DFT results

scalar-relativistic ωB97M-V gives a single gas-phase pair of neutral Zn and Ba atoms (lowest electronic state found, relative to the separate atoms) (remark: not checked against measurements) a two-body interaction energy at 1.3 Å separation of 52.35 eV, a two-body interaction energy at 1.4 Å separation of 36.25 eV, a two-body interaction energy at 1.5 Å separation of 25.42 eV, a two-body interaction energy at 1.6 Å separation of 18.07 eV, a two-body interaction energy at 1.8 Å separation of 9.599 eV and a two-body interaction energy at 2 Å separation of 5.448 eV.
scalar-relativistic r²SCAN gives a single gas-phase pair of neutral Rb and Ta atoms (lowest electronic state found, relative to the separate atoms) (remark: not checked against measurements) a two-body interaction energy at 0.8 Å separation of 562.6 eV, a two-body interaction energy at 0.9 Å separation of 350.7 eV and a two-body interaction energy at 1 Å separation of 223.9 eV.
scalar-relativistic ωB97M-V predicts that a single gas-phase pair of neutral C and Ag atoms (lowest electronic state found, relative to the separate atoms) (remark: not checked against measurements) has a two-body interaction energy at 0.45 Å separation of 796.1 eV, a two-body interaction energy at 0.5 Å separation of 596.2 eV, a two-body interaction energy at 0.6 Å separation of 336.3 eV, a two-body interaction energy at 0.7 Å separation of 188.0 eV, a two-body interaction energy at 0.8 Å separation of 107.2 eV and a two-body interaction energy at 0.9 Å separation of 62.78 eV.
scalar-relativistic LDA gives a single gas-phase pair of neutral Fe and Ba atoms (lowest electronic state found, relative to the separate atoms) (remark: not checked against measurements) a two-body interaction energy at 0.3 Å separation of 8845.7 eV, a two-body interaction energy at 0.35 Å separation of 5947.5 eV, a two-body interaction energy at 0.4 Å separation of 4165.7 eV, a two-body interaction energy at 0.45 Å separation of 2961.1 eV, a two-body interaction energy at 0.5 Å separation of 2108.7 eV and a two-body interaction energy at 0.6 Å separation of 1134.7 eV.
scalar-relativistic r²SCAN gives a single gas-phase pair of neutral Mo and Ta atoms (lowest electronic state found, relative to the separate atoms) (remark: not checked against measurements; lacks spin-orbit coupling, which matters here) a two-body interaction energy at 1.1 Å separation of 125.1 eV, a two-body interaction energy at 1.2 Å separation of 73.66 eV, a two-body interaction energy at 1.3 Å separation of 42.17 eV, a two-body interaction energy at 1.4 Å separation of 22.80 eV, a two-body interaction energy at 1.5 Å separation of 11.05 eV and a two-body interaction energy at 1.6 Å separation of 4.189 eV.
scalar-relativistic ωB97M-V gives an isolated pair of neutral H and Kr atoms (lowest electronic state found, relative to the separate atoms) (remark: not checked against measurements) a two-body interaction energy at 0.6 Å separation of 58.12 eV, a two-body interaction energy at 0.7 Å separation of 35.56 eV, a two-body interaction energy at 0.8 Å separation of 22.23 eV, a two-body interaction energy at 0.9 Å separation of 14.38 eV, a two-body interaction energy at 1 Å separation of 9.721 eV and a two-body interaction energy at 1.1 Å separation of 6.830 eV.
scalar-relativistic r²SCAN predicts that a single gas-phase pair of neutral As and W atoms (lowest electronic state found, relative to the separate atoms) (remark: not checked against measurements; lacks spin-orbit coupling, which matters here) has a two-body interaction energy at 1 Å separation of 186.5 eV, a two-body interaction energy at 1.1 Å separation of 118.5 eV, a two-body interaction energy at 1.2 Å separation of 75.91 eV, a two-body interaction energy at 1.3 Å separation of 48.60 eV, a two-body interaction energy at 1.4 Å separation of 30.35 eV and a two-body interaction energy at 1.5 Å separation of 17.88 eV.
scalar-relativistic LDA predicts that a single gas-phase pair of neutral Mg and Ba atoms (lowest electronic state found, relative to the separate atoms) (remark: not checked against measurements) has a two-body interaction energy at 0.5 Å separation of 1232.1 eV, a two-body interaction energy at 0.6 Å separation of 731.2 eV, a two-body interaction energy at 0.7 Å separation of 446.9 eV, a two-body interaction energy at 0.8 Å separation of 277.7 eV, a two-body interaction energy at 0.9 Å separation of 179.9 eV and a two-body interaction energy at 1 Å separation of 122.6 eV.
scalar-relativistic PBE0 predicts that an isolated pair of neutral Na and As atoms (lowest electronic state found, relative to the separate atoms) (remark: not checked against measurements) has a two-body interaction energy at 1.8 Å separation of 3.061 eV, a two-body interaction energy at 2 Å separation of 0.996 eV, a two-body interaction energy at 2.2 Å separation of -0.335 eV and a two-body interaction energy at 2.4 Å separation of -0.979 eV.
scalar-relativistic Hartree-Fock predicts that a single gas-phase pair of neutral Si and Se atoms (lowest electronic state found, relative to the separate atoms) (remark: not checked against measurements) has a two-body interaction energy at 1.8 Å separation of -2.034 eV and a two-body interaction energy at 2 Å separation of -3.215 eV.
scalar-relativistic LDA predicts that a single gas-phase pair of neutral La and Hg atoms (lowest electronic state found, relative to the separate atoms) (remark: not checked against measurements) has a two-body interaction energy at 1.5 Å separation of 41.97 eV, a two-body interaction energy at 1.6 Å separation of 28.43 eV, a two-body interaction energy at 1.8 Å separation of 12.97 eV, a two-body interaction energy at 2 Å separation of 5.628 eV, a two-body interaction energy at 2.2 Å separation of 2.061 eV and a two-body interaction energy at 2.4 Å separation of 0.360 eV.
scalar-relativistic PBE0 gives an isolated pair of neutral H and Ga atoms (lowest electronic state found, relative to the separate atoms) (remark: not checked against measurements) a two-body interaction energy at 0.25 Å separation of 414.1 eV, a two-body interaction energy at 0.3 Å separation of 267.1 eV, a two-body interaction energy at 0.35 Å separation of 179.9 eV, a two-body interaction energy at 0.4 Å separation of 126.1 eV, a two-body interaction energy at 0.45 Å separation of 91.45 eV and a two-body interaction energy at 0.5 Å separation of 68.20 eV.
scalar-relativistic Hartree-Fock predicts that an isolated pair of neutral K and Tl atoms (lowest electronic state found, relative to the separate atoms) (remark: not checked against measurements; lacks spin-orbit coupling, which matters here) has a two-body interaction energy at 1 Å separation of 182.9 eV, a two-body interaction energy at 1.1 Å separation of 123.7 eV, a two-body interaction energy at 1.2 Å separation of 85.37 eV, a two-body interaction energy at 1.3 Å separation of 59.74 eV, a two-body interaction energy at 1.4 Å separation of 42.27 eV and a two-body interaction energy at 1.5 Å separation of 30.21 eV.
scalar-relativistic ωB97M-V predicts that a single gas-phase pair of neutral Mo and Tl atoms (lowest electronic state found, relative to the separate atoms) (remark: not checked against measurements; lacks spin-orbit coupling, which matters here) has a two-body interaction energy at 1.1 Å separation of 182.8 eV, a two-body interaction energy at 1.2 Å separation of 120.9 eV, a two-body interaction energy at 1.3 Å separation of 81.43 eV, a two-body interaction energy at 1.4 Å separation of 55.48 eV, a two-body interaction energy at 1.5 Å separation of 37.77 eV and a two-body interaction energy at 1.6 Å separation of 25.38 eV.
scalar-relativistic Hartree-Fock predicts that an isolated pair of neutral He and Pd atoms (lowest electronic state found, relative to the separate atoms) (remark: not checked against measurements) has a two-body interaction energy at 0.07 Å separation of 10770.3 eV, a two-body interaction energy at 0.1 Å separation of 6256.8 eV, a two-body interaction energy at 0.125 Å separation of 4314.8 eV, a two-body interaction energy at 0.15 Å separation of 3126.6 eV, a two-body interaction energy at 0.2 Å separation of 1838.0 eV and a two-body interaction energy at 0.25 Å separation of 1195.0 eV.
scalar-relativistic MP2 gives a single gas-phase pair of neutral Si and W atoms (lowest electronic state found, relative to the separate atoms) (remark: not checked against measurements) a two-body interaction energy at 0.25 Å separation of 9694.7 eV, a two-body interaction energy at 0.3 Å separation of 6162.7 eV, a two-body interaction energy at 0.6 Å separation of 804.2 eV, a two-body interaction energy at 0.7 Å separation of 472.7 eV and a two-body interaction energy at 0.8 Å separation of 293.3 eV.